1. Sn2Pb4Se4TeS (Amm2, #38): LAK (remark: doubtful: it includes the strain energy of another functional's geometry) ΔE_mix vs. I4mm Pb2SnSe2Te and I4mm Pb2SnSe2S 5.926 meV/atom